Within DD-RSH-CAM with spin-orbit coupling, LuGeSe₃ (P3̄1m) is found to have a calculated DD-RSH-CAM minimum direct gap minus fundamental gap of 0.00 eV.

KNbTe₂ (R3m) was studied in DD-RSH-CAM with spin-orbit coupling, where its calculated DD-RSH-CAM minimum direct gap minus fundamental gap equals 0.00 eV.

Within DD-RSH-CAM with spin-orbit coupling, MgAl2SnP4 (I-4) is found to have a calculated DD-RSH-CAM minimum direct gap minus fundamental gap of 0.03 eV.

orthorhombic ZnSiN₂ (Pna2₁) was studied in DD-RSH-CAM with spin-orbit coupling, where its calculated DD-RSH-CAM minimum direct gap minus fundamental gap equals 0.38 eV.

beta-SeO2 (Pmc21) was studied in DD-RSH-CAM with spin-orbit coupling, where its calculated DD-RSH-CAM minimum direct gap minus fundamental gap equals 0.20 eV.

Within DD-RSH-CAM with spin-orbit coupling, KTaO₃ (Pm3̄m) is found to have a calculated DD-RSH-CAM minimum direct gap minus fundamental gap of 0.62 eV.

CuBO2 (I-4m2) was studied in DD-RSH-CAM with spin-orbit coupling, where its calculated DD-RSH-CAM minimum direct gap minus fundamental gap equals 0.42 eV.

SrThAsP (F4̄3m) was studied in DD-RSH-CAM with spin-orbit coupling, where its calculated DD-RSH-CAM minimum direct gap minus fundamental gap equals 0.00 eV.

MgZnSiO₄ (Imma) was studied in DD-RSH-CAM with spin-orbit coupling, where its calculated DD-RSH-CAM minimum direct gap minus fundamental gap equals 0.00 eV.

CaBeO₂ (I4̄2d) was studied in DD-RSH-CAM, where its calculated DD-RSH-CAM minimum direct gap minus fundamental gap equals 0.00 eV.

LiVO₃ (Pbcn) was studied in DD-RSH-CAM, where its calculated DD-RSH-CAM minimum direct gap minus fundamental gap equals 0.00 eV.

Within DD-RSH-CAM with spin-orbit coupling, ordered BeSe₀.₅S₀.₅ (Pna2₁) is found to have a calculated DD-RSH-CAM minimum direct gap minus fundamental gap of 0.24 eV.

Within DD-RSH-CAM with spin-orbit coupling, Ag₂InAlSe₄ (I4̄) is found to have a calculated DD-RSH-CAM minimum direct gap minus fundamental gap of 0.00 eV.

Within DD-RSH-CAM with spin-orbit coupling, HgV₂O₆ (C2/m) is found to have a calculated DD-RSH-CAM minimum direct gap minus fundamental gap of 0.14 eV.

CdZnS2 (I-42d) was studied in DD-RSH-CAM with spin-orbit coupling, where its calculated DD-RSH-CAM minimum direct gap minus fundamental gap equals 0.00 eV.

Within DD-RSH-CAM, K₄Ni₃Si₁₂P₈ (Pm3̄n) is found to have a calculated DD-RSH-CAM minimum direct gap minus fundamental gap of 0.01 eV.

Within DD-RSH-CAM with spin-orbit coupling, InGaAl₂Sb₄ (P4̄2m) is found to have a calculated DD-RSH-CAM minimum direct gap minus fundamental gap of 0.17 eV.

ordered Hg₀.₅Cd₀.₅O (C2/m) was studied in DD-RSH-CAM with spin-orbit coupling, where its calculated DD-RSH-CAM minimum direct gap minus fundamental gap equals 0.04 eV.

LiPbZrVO₆ (R3) was studied in DD-RSH-CAM with spin-orbit coupling, where its calculated DD-RSH-CAM minimum direct gap minus fundamental gap equals 0.28 eV.

GaSi₄As (P2₁2₁2₁) was studied in DD-RSH-CAM with spin-orbit coupling, where its calculated DD-RSH-CAM minimum direct gap minus fundamental gap equals 0.31 eV.

Within DD-RSH-CAM with spin-orbit coupling, NaCuMgSiS₄ (Pc) is found to have a calculated DD-RSH-CAM minimum direct gap minus fundamental gap of 0.18 eV.

B1 MgO was studied in DD-RSH-CAM, where its calculated DD-RSH-CAM minimum direct gap minus fundamental gap equals 0.00 eV.

Within DD-RSH-CAM with spin-orbit coupling, ZnGa₂GeN₄ (P4̄2m) is found to have a calculated DD-RSH-CAM minimum direct gap minus fundamental gap of 0.00 eV.

Within DD-RSH-CAM with spin-orbit coupling, MgGeSb2 (I-42d) is found to have a calculated DD-RSH-CAM minimum direct gap minus fundamental gap of 0.00 eV.